Calculated properties

crystal, case, functional, remark, φ (uncoated substrate) [eV]
bare Cu(100) surface, "ordered monolayer of the thiol C12H26S (R-SH → RS* + ½ H2, R = dodecyl), 5.26 molecules per nm², 2 per cell", BEEF-vdW on rev-vdW-DF2 geometries, not checked against measurements, 4.74